Simulation summary

CaGaGe (space group P63/mmc) | r2SCAN+rVV10 | Wulff shape elongation 1 | flatness of the equilibrium crystal shape 1.09 | mean specific surface energy of the Wulff polyhedron 0.84 J m-2 | formation energy E_f of 5 nm NPs -0.480 eV atom⁻¹ | sphericity of the equilibrium crystal shape 0.91
tetragonal Zr3GeO8 (space group I-42m, no. 121) | r2SCAN+rVV10 | Wulff shape elongation 1 | flatness of the equilibrium crystal shape 1.1 | Wulff area ratio A_{hkl}/A_total for the dominant form 33 % | mean specific surface energy of the Wulff polyhedron 1.78 J m-2 | formation energy E_f of 5 nm NPs -3.186 eV atom⁻¹ | sphericity of the equilibrium crystal shape 0.96
trigonal PbIr2O6 (space group P-31m, no. 162) | r²SCAN | Wulff shape elongation 1 | flatness of the equilibrium crystal shape 2.17 | Wulff area ratio A_{hkl}/A_total for the dominant form 69 % | mean specific surface energy of the Wulff polyhedron 0.63 J m-2 | formation energy E_f of 5 nm NPs -0.841 eV atom⁻¹ | sphericity of the equilibrium crystal shape 0.83
C40 NbSi2 | r²SCAN | Wulff shape elongation 1.09 | flatness of the equilibrium crystal shape 1 | mean specific surface energy of the Wulff polyhedron 2.01 J m-2 | formation energy E_f of 5 nm NPs -0.306 eV atom⁻¹ | sphericity of the equilibrium crystal shape 0.95
rhombohedral LuScO2 (space group R-3m, no. 166) | r²SCAN | Wulff shape elongation 1.28 | flatness of the equilibrium crystal shape 1 | Wulff area ratio A_{hkl}/A_total for the dominant form 73 % | mean specific surface energy of the Wulff polyhedron 1.06 J m-2 | formation energy E_f of 5 nm NPs -2.993 eV atom⁻¹ | sphericity of the equilibrium crystal shape 0.87
monoclinic La4Mg7Ge6 (space group C2/m, no. 12) | r²SCAN | Wulff shape elongation 1.03 | flatness of the equilibrium crystal shape 1.098 | Wulff area ratio A_{hkl}/A_total for the dominant form 14 % | mean specific surface energy of the Wulff polyhedron 0.92 J m-2 | formation energy E_f of 5 nm NPs -0.491 eV atom⁻¹ | sphericity of the equilibrium crystal shape 0.94
CaNi (space group R-3m) | r2SCAN+rVV10 | Wulff shape elongation 1 | flatness of the equilibrium crystal shape 2.2 | Wulff area ratio A_{hkl}/A_total for the dominant form 40 % | mean specific surface energy of the Wulff polyhedron 0.79 J m-2 | formation energy E_f of 5 nm NPs 0.085 eV atom⁻¹ | sphericity of the equilibrium crystal shape 0.86
defect chalcopyrite CdIn2Te4 (space group I-4, no. 82) | r2SCAN+rVV10 | Wulff shape elongation 1.07 | flatness of the equilibrium crystal shape 1 | Wulff area ratio A_{hkl}/A_total for the dominant form 46 % | mean specific surface energy of the Wulff polyhedron 0.49 J m-2 | formation energy E_f of 5 nm NPs -0.338 eV atom⁻¹ | sphericity of the equilibrium crystal shape 0.95
tetragonal Li5Ag4 (space group I4/mmm, no. 139) | r²SCAN | Wulff shape elongation 1.13 | flatness of the equilibrium crystal shape 1 | Wulff area ratio A_{hkl}/A_total for the dominant form 23 % | mean specific surface energy of the Wulff polyhedron 0.706 J m-2 | formation energy E_f of 5 nm NPs -0.061 eV atom⁻¹ | sphericity of the equilibrium crystal shape 0.96
orthorhombic ZrP2 (space group Pnma, no. 62) | r²SCAN | Wulff shape elongation 1.03 | flatness of the equilibrium crystal shape 1.02 | Wulff area ratio A_{hkl}/A_total for the dominant form 22 % | mean specific surface energy of the Wulff polyhedron 1.21 J m-2 | formation energy E_f of 5 nm NPs -0.925 eV atom⁻¹ | sphericity of the equilibrium crystal shape 0.95
monoclinic Li4Ca2MgSi2N6 (space group C2/m, no. 12) | r2SCAN+rVV10 | Wulff shape elongation 1.01 | flatness of the equilibrium crystal shape 1.384 | Wulff area ratio A_{hkl}/A_total for the dominant form 35 % | mean specific surface energy of the Wulff polyhedron 1.30 J m-2 | formation energy E_f of 5 nm NPs -1.068 eV atom⁻¹ | sphericity of the equilibrium crystal shape 0.88
rhombohedral Zr3Ta2C5 (space group R-3m, no. 166) | r²SCAN | Wulff shape elongation 1 | flatness of the equilibrium crystal shape 1 | Wulff area ratio A_{hkl}/A_total for the dominant form 100 % | mean specific surface energy of the Wulff polyhedron 1.631 J m-2 | formation energy E_f of 5 nm NPs -0.732 eV atom⁻¹ | sphericity of the equilibrium crystal shape 0.81
tetragonal CuHg2GaSe4 (space group I-42m, no. 121) | r2SCAN+rVV10 | Wulff shape elongation 1 | flatness of the equilibrium crystal shape 1.1 | Wulff area ratio A_{hkl}/A_total for the dominant form 43 % | mean specific surface energy of the Wulff polyhedron 0.40 J m-2 | formation energy E_f of 5 nm NPs -0.301 eV atom⁻¹ | sphericity of the equilibrium crystal shape 0.93
cubic Hf6Zn6N (space group Fd-3m, no. 227) | r²SCAN | Wulff shape elongation 1 | flatness of the equilibrium crystal shape 1 | mean specific surface energy of the Wulff polyhedron 1.918 J m-2 | formation energy E_f of 5 nm NPs -0.314 eV atom⁻¹ | sphericity of the equilibrium crystal shape 0.97
rhombohedral La2Pd6B (space group R-3m, no. 166) | r²SCAN | Wulff shape elongation 1 | flatness of the equilibrium crystal shape 1.16 | Wulff area ratio A_{hkl}/A_total for the dominant form 42 % | mean specific surface energy of the Wulff polyhedron 1.102 J m-2 | formation energy E_f of 5 nm NPs -0.605 eV atom⁻¹ | sphericity of the equilibrium crystal shape 0.92
DyAgSi (space group P-62m) | r²SCAN | Wulff shape elongation 1 | flatness of the equilibrium crystal shape 1.037 | mean specific surface energy of the Wulff polyhedron 1.37 J m-2 | formation energy E_f of 5 nm NPs -0.435 eV atom⁻¹ | sphericity of the equilibrium crystal shape 0.95
CaB2O4(I) | r²SCAN | Wulff shape elongation 1.126 | flatness of the equilibrium crystal shape 1.72 | Wulff area ratio A_{hkl}/A_total for the dominant form 37 % | mean specific surface energy of the Wulff polyhedron 0.66 J m-2 | formation energy E_f of 5 nm NPs -2.848 eV atom⁻¹ | sphericity of the equilibrium crystal shape 0.83
InRu2O6 (space group P321) | r²SCAN (remark: with most of the surface rearranged) | Wulff shape elongation 1 | flatness of the equilibrium crystal shape 1.19 | mean specific surface energy of the Wulff polyhedron 1.14 J m-2 | formation energy E_f of 5 nm NPs -1.087 eV atom⁻¹ | area fraction of {0001} facets in the Wulff shape 1.5 %
tetragonal Hf3Si2 (space group P4/mbm, no. 127) | r²SCAN | Wulff shape elongation 1 | flatness of the equilibrium crystal shape 1.019 | mean specific surface energy of the Wulff polyhedron 2.18 J m-2 | formation energy E_f of 5 nm NPs -0.539 eV atom⁻¹ | sphericity of the equilibrium crystal shape 0.96
MAX-phase Ta2GaC | r²SCAN | Wulff shape elongation 1.25 | flatness of the equilibrium crystal shape 1 | Wulff area ratio A_{hkl}/A_total for the dominant form 49.5 % | mean specific surface energy of the Wulff polyhedron 2.31 J m-2 | formation energy E_f of 5 nm NPs -0.314 eV atom⁻¹ | sphericity of the equilibrium crystal shape 0.93
tetragonal TiTa2 (space group P42/mnm, no. 136) | r²SCAN | Wulff shape elongation 1 | flatness of the equilibrium crystal shape 1.02 | Wulff area ratio A_{hkl}/A_total for the dominant form 20.7 % | mean specific surface energy of the Wulff polyhedron 2.42 J m-2 | formation energy E_f of 5 nm NPs 0.372 eV atom⁻¹ | sphericity of the equilibrium crystal shape 0.98
rhombohedral Li6CdPb (space group R-3m, no. 166) | r2SCAN+rVV10 | Wulff shape elongation 1 | flatness of the equilibrium crystal shape 1.01 | mean specific surface energy of the Wulff polyhedron 0.696 J m-2 | formation energy E_f of 5 nm NPs -0.175 eV atom⁻¹ | sphericity of the equilibrium crystal shape 0.97
Sr2FeO4 (space group I4/mmm) | r²SCAN | Wulff shape elongation 1 | flatness of the equilibrium crystal shape 1.26 | Wulff area ratio A_{hkl}/A_total for the dominant form 55 % | mean specific surface energy of the Wulff polyhedron 0.772 J m-2 | formation energy E_f of 5 nm NPs -2.436 eV atom⁻¹ | sphericity of the equilibrium crystal shape 0.82
LaNi2AsN (space group Cmcm) | r²SCAN | Wulff shape elongation 1.1 | flatness of the equilibrium crystal shape 1.028 | Wulff area ratio A_{hkl}/A_total for the dominant form 67 % | mean specific surface energy of the Wulff polyhedron 1.00 J m-2 | formation energy E_f of 5 nm NPs -0.712 eV atom⁻¹ | sphericity of the equilibrium crystal shape 0.90
monoclinic FeCo4Al (space group C2/m, no. 12) | r²SCAN | Wulff shape elongation 1.02 | flatness of the equilibrium crystal shape 1.01 | mean specific surface energy of the Wulff polyhedron 2.41 J m-2 | formation energy E_f of 5 nm NPs 0.015 eV atom⁻¹ | sphericity of the equilibrium crystal shape 0.94
orthorhombic Hf2CdN (space group Cmcm, no. 63) | r²SCAN | Wulff shape elongation 1.1 | flatness of the equilibrium crystal shape 1.346 | Wulff area ratio A_{hkl}/A_total for the dominant form 27 % | mean specific surface energy of the Wulff polyhedron 1.54 J m-2 | formation energy E_f of 5 nm NPs -0.799 eV atom⁻¹ | sphericity of the equilibrium crystal shape 0.91
inverse trirutile V2WO6 | r²SCAN | Wulff shape elongation 1.52 | flatness of the equilibrium crystal shape 1 | Wulff area ratio A_{hkl}/A_total for the dominant form 61 % | mean specific surface energy of the Wulff polyhedron 1.047 J m-2 | formation energy E_f of 5 nm NPs -2.446 eV atom⁻¹
tetragonal CrPd8 (space group I4/mmm, no. 139) | r²SCAN | Wulff shape elongation 1.07 | flatness of the equilibrium crystal shape 1 | Wulff area ratio A_{hkl}/A_total for the dominant form 52 % | mean specific surface energy of the Wulff polyhedron 1.64 J m-2 | formation energy E_f of 5 nm NPs 0.114 eV atom⁻¹ | sphericity of the equilibrium crystal shape 0.94
chalcopyrite AgGaSe2 (space group I-42d, no. 122) | r2SCAN+rVV10 | Wulff shape elongation 1.154 | flatness of the equilibrium crystal shape 1 | Wulff area ratio A_{hkl}/A_total for the dominant form 38 % | mean specific surface energy of the Wulff polyhedron 0.49 J m-2 | formation energy E_f of 5 nm NPs -0.418 eV atom⁻¹ | sphericity of the equilibrium crystal shape 0.93
hexagonal Nb5Si3B (space group P63/mcm, no. 193) | r²SCAN | Wulff shape elongation 1 | flatness of the equilibrium crystal shape 1.02 | Wulff area ratio A_{hkl}/A_total for the dominant form 29 % | mean specific surface energy of the Wulff polyhedron 2.437 J m-2 | formation energy E_f of 5 nm NPs -0.473 eV atom⁻¹ | sphericity of the equilibrium crystal shape 0.97
hexagonal Ti2Ge (space group P-62m, no. 189) | r2SCAN+rVV10 | Wulff shape elongation 1 | flatness of the equilibrium crystal shape 1.06 | mean specific surface energy of the Wulff polyhedron 2.301 J m-2 | formation energy E_f of 5 nm NPs -0.403 eV atom⁻¹ | sphericity of the equilibrium crystal shape 0.96
TiW7 (space group P4/mmm) | r2SCAN+rVV10 | Wulff shape elongation 1 | flatness of the equilibrium crystal shape 1 | mean specific surface energy of the Wulff polyhedron 3.90 J m-2 | formation energy E_f of 5 nm NPs 0.413 eV atom⁻¹ | sphericity of the equilibrium crystal shape 0.96